Relaxed structures from a DFT study of Ni(dmap)2 adsorbed on Ni/Si-terminated NiSi(111)

They can include metastable forms and reference structures, such as a clean host or a free molecule. Learned potentials proposed many of the starting structures, and made any amorphous part.

A slab (C10H24N2Ni57O2Si64), relaxed in rev-vdW-DF2 with the first 68 atoms held:
159
Lattice="12.7812 0 0 -2.3901 12.0786 0 0 0 27.5" pbc="T T F"
Si 12.391 1.375 6
Si 5.402 4.395 6
Si 11.195 7.415 6
Si 4.207 10.434 6
Ni 7.761 0.351 6.214
Ni 0.773 3.371 6.214
Ni 6.566 6.391 6.214
Ni -0.422 9.41 6.214
Si 2.795 2.331 6.349
Si 8.588 5.351 6.349
Si 1.6 8.37 6.349
Si 7.393 11.39 6.349
Si 8.068 2.721 6.425
Si 1.08 5.741 6.425
Si 6.873 8.76 6.425
Si -0.115 11.78 6.425
Ni 10.09 1.681 6.56
Ni 3.102 4.701 6.56
Ni 8.895 7.721 6.56
Ni 1.907 10.74 6.56
Si 5.46 0.657 6.774
Si 11.253 3.677 6.774
Si 4.265 6.697 6.774
Si 10.058 9.716 6.774
Ni 4.741 2.824 7.511
Ni 10.534 5.844 7.511
Ni 3.546 8.863 7.511
Ni 9.339 11.883 7.511
Ni 1.213 1.257 7.78
Ni 7.007 4.277 7.78
Ni 0.018 7.296 7.78
Ni 5.811 10.316 7.78
Si 7.483 0.404 8.517
Si 0.494 3.424 8.517
Si 6.288 6.443 8.517
Si -0.701 9.463 8.517
Ni 8.646 2.4 8.731
Ni 1.658 5.42 8.731
Ni 7.451 8.439 8.731
Ni 0.463 11.459 8.731
Si 10.668 1.36 8.866
Si 3.16 1.75 8.942
Si 3.68 4.379 8.866
Si 8.953 4.77 8.942
Si 9.473 7.399 8.866
Si 1.965 7.789 8.942
Si 2.485 10.419 8.866
Si 7.758 10.809 8.942
Ni 5.182 0.71 9.077
Ni 10.975 3.73 9.077
Ni 3.987 6.749 9.077
Ni 9.78 9.769 9.077
Si 6.345 2.706 9.291
Si -0.643 5.725 9.291
Si 5.15 8.745 9.291
Si -1.838 11.765 9.291
Ni -0.167 1.853 10.028
Ni 5.627 4.873 10.028
Ni -1.362 7.892 10.028
Ni 4.432 10.912 10.028
Ni 9.087 0.286 10.296
Ni 2.099 3.305 10.296
Ni 7.892 6.325 10.296
Ni 0.903 9.345 10.296
Si 8.368 2.453 11.033
Si 1.38 5.472 11.033
Si 7.173 8.492 11.033
Si 0.185 11.512 11.033
Ni 9.532 4.443 11.212
Ni 2.529 7.463 11.22
Ni 3.73 1.449 11.257
Ni 8.322 10.51 11.292
Si 5.755 0.371 11.432
Si 11.039 0.784 11.389
Si 11.574 3.425 11.399
Si 4.554 6.413 11.404
Si 10.332 9.414 11.422
Si 4.045 3.813 11.455
Si 9.831 6.797 11.497
Si 2.827 9.837 11.495
Ni 6.065 2.743 11.58
Ni -0.915 5.762 11.598
Ni 4.85 8.781 11.569
Ni -2.117 11.789 11.568
Si 1.443 1.722 11.779
Si 7.243 4.745 11.791
Si 0.245 7.776 11.797
Si 6.02 10.776 11.775
Ni 6.501 6.929 12.539
Ni -0.5 9.954 12.537
Ni 7.69 0.892 12.616
Ni 0.688 3.94 12.715
Ni 9.907 2.292 12.772
Ni 2.961 5.372 12.834
Ni 8.729 8.347 12.858
Ni 1.751 11.41 12.859
Ni 11.482 0.323 13.569
Si 3.396 1.394 13.644
Si 9.222 4.37 13.597
Si 2.198 7.421 13.612
Ni 4.531 3.482 13.669
Ni 10.324 6.496 13.733
Ni 3.312 9.523 13.723
Si 7.92 10.365 13.677
Si 11.818 2.587 13.809
Si 5.246 8.387 13.933
Si -1.717 11.388 13.94
Ni 1.069 1.575 13.974
Si 6.473 2.377 13.955
Ni 6.856 4.64 13.982
Si -0.437 5.539 13.992
Si 4.921 5.859 13.972
Ni -0.147 7.764 13.996
Si 10.662 8.887 14.015
Ni 5.619 10.671 13.958
Si 3.692 11.906 14.029
Si 9.312 0.569 14.265
Si 2.36 3.613 14.319
Si 8.097 6.539 14.269
Si 1.109 9.632 14.261
Ni 0.043 3.756 15.293
O 9.174 1.06 15.858
H 9.767 3.395 16.044
O 2.133 3.963 15.971
H 11.238 1.111 16.165
H 4.461 2.127 16.332
H 4.125 4.335 16.344
H 2.948 6.516 16.282
C 10.303 1.401 16.687
H 10.72 5.493 16.672
C 10.302 2.931 16.888
C 3.163 4.442 16.881
N 11.64 3.607 16.984
H 4.176 0.559 17.115
C 2.925 5.908 17.198
C 4.309 1.635 17.303
C 11.381 5.009 17.403
H -0.453 5.563 17.443
H 0.003 1.952 17.678
H 1.944 6.047 17.68
H 7.762 11.599 17.725
H 9.738 3.176 17.811
H 5.239 1.774 17.905
H 3.704 6.286 17.877
C 10.156 0.592 17.968
N 3.131 2.168 17.971
C -0.3 2.953 18.009
H 0.604 3.55 18.146
C 3.207 3.604 18.164
H 10.902 5.024 18.401
H 9.2 0.839 18.455
H 10.972 0.786 18.676
H 4.144 3.903 18.7
H 2.377 3.907 18.824
H 2.775 0.4 19.035
H 11.937 2.887 18.971
C 2.892 1.477 19.226
H 1.968 1.849 19.695
H 3.724 1.607 19.958

A slab (C10H24N2Ni57O2Si64), relaxed in rev-vdW-DF2 with the first 68 atoms held:
159
Lattice="12.7812 0 0 -2.3901 12.0786 0 0 0 27.5" pbc="T T F"
Si 12.391 1.375 6
Si 5.402 4.395 6
Si 11.195 7.415 6
Si 4.207 10.434 6
Ni 7.761 0.351 6.214
Ni 0.773 3.371 6.214
Ni 6.566 6.391 6.214
Ni -0.422 9.41 6.214
Si 2.795 2.331 6.349
Si 8.588 5.351 6.349
Si 1.6 8.37 6.349
Si 7.393 11.39 6.349
Si 8.068 2.721 6.425
Si 1.08 5.741 6.425
Si 6.873 8.76 6.425
Si -0.115 11.78 6.425
Ni 10.09 1.681 6.56
Ni 3.102 4.701 6.56
Ni 8.895 7.721 6.56
Ni 1.907 10.74 6.56
Si 5.46 0.657 6.774
Si 11.253 3.677 6.774
Si 4.265 6.697 6.774
Si 10.058 9.716 6.774
Ni 4.741 2.824 7.511
Ni 10.534 5.844 7.511
Ni 3.546 8.863 7.511
Ni 9.339 11.883 7.511
Ni 1.213 1.257 7.78
Ni 7.007 4.277 7.78
Ni 0.018 7.296 7.78
Ni 5.811 10.316 7.78
Si 7.483 0.404 8.517
Si 0.494 3.424 8.517
Si 6.288 6.443 8.517
Si -0.701 9.463 8.517
Ni 8.646 2.4 8.731
Ni 1.658 5.42 8.731
Ni 7.451 8.439 8.731
Ni 0.463 11.459 8.731
Si 10.668 1.36 8.866
Si 3.16 1.75 8.942
Si 3.68 4.379 8.866
Si 8.953 4.77 8.942
Si 9.473 7.399 8.866
Si 1.965 7.789 8.942
Si 2.485 10.419 8.866
Si 7.758 10.809 8.942
Ni 5.182 0.71 9.077
Ni 10.975 3.73 9.077
Ni 3.987 6.749 9.077
Ni 9.78 9.769 9.077
Si 6.345 2.706 9.291
Si -0.643 5.725 9.291
Si 5.15 8.745 9.291
Si -1.838 11.765 9.291
Ni -0.167 1.853 10.028
Ni 5.627 4.873 10.028
Ni -1.362 7.892 10.028
Ni 4.432 10.912 10.028
Ni 9.087 0.286 10.296
Ni 2.099 3.305 10.296
Ni 7.892 6.325 10.296
Ni 0.903 9.345 10.296
Si 8.368 2.453 11.033
Si 1.38 5.472 11.033
Si 7.173 8.492 11.033
Si 0.185 11.512 11.033
Ni 9.531 4.444 11.212
Ni 2.529 7.463 11.224
Ni 3.729 1.449 11.261
Ni 8.321 10.51 11.293
Si 5.754 0.37 11.432
Si 11.039 0.784 11.392
Si 11.572 3.423 11.399
Si 4.554 6.413 11.406
Si 10.332 9.415 11.422
Si 4.044 3.813 11.456
Si 9.829 6.798 11.497
Si 2.828 9.838 11.494
Ni 6.062 2.741 11.571
Ni -0.916 5.762 11.596
Ni 4.85 8.78 11.569
Ni -2.118 11.79 11.571
Si 1.443 1.721 11.778
Si 7.242 4.745 11.79
Si 0.245 7.777 11.799
Si 6.02 10.775 11.777
Ni 6.499 6.931 12.54
Ni -0.499 9.954 12.539
Ni 7.69 0.891 12.614
Ni 0.688 3.938 12.709
Ni 9.907 2.293 12.772
Ni 2.962 5.373 12.834
Ni 8.729 8.35 12.859
Ni 1.749 11.409 12.858
Ni 11.482 0.327 13.575
Si 9.219 4.372 13.595
Si 2.201 7.419 13.623
Si 3.412 1.392 13.664
Ni 4.539 3.483 13.664
Ni 10.323 6.497 13.732
Ni 3.313 9.522 13.72
Si 7.921 10.368 13.679
Si 11.817 2.59 13.813
Si 6.486 2.388 13.928
Si 5.25 8.392 13.934
Si -1.716 11.39 13.944
Ni 1.071 1.576 13.975
Ni 6.857 4.649 13.981
Si -0.439 5.537 13.985
Si 4.919 5.863 13.982
Ni -0.146 7.762 13.999
Si 10.663 8.889 14.016
Ni 5.62 10.675 13.962
Si 3.69 11.905 14.025
Si 9.312 0.573 14.268
Si 2.368 3.602 14.298
Si 8.097 6.544 14.27
Si 1.11 9.631 14.262
Ni 0.038 3.761 15.295
O 9.164 1.071 15.861
O 2.107 3.992 15.933
H 9.76 3.404 16.029
H 11.226 1.125 16.181
H 3.982 4.786 16.297
H 10.675 5.502 16.625
C 10.287 1.419 16.695
H 6.328 1.921 16.811
H 2.16 6.454 16.821
H 4.584 0.304 16.941
C 10.283 2.95 16.885
C 3.086 4.503 16.882
H 5.973 3.648 17.032
N 11.616 3.637 16.991
N 4.307 2.367 17.184
H 2.908 0.801 17.275
C 5.721 2.637 17.386
C 11.332 5.044 17.377
H -0.513 5.615 17.418
C 3.961 0.996 17.529
C 2.53 5.737 17.569
H 7.736 11.625 17.748
H -0.04 2.003 17.75
H 9.705 3.201 17.797
C 3.465 3.368 17.832
C 10.129 0.62 17.982
C -0.347 3.012 18.053
H 2.538 2.887 18.179
H 0.549 3.62 18.211
H 3.321 6.228 18.155
H 1.705 5.489 18.256
H 10.836 5.074 18.366
H 9.169 0.872 18.459
H 6.011 2.555 18.461
H 4.119 0.766 18.608
H 10.939 0.818 18.697
H 3.962 3.795 18.732
H 11.867 2.959 19.002
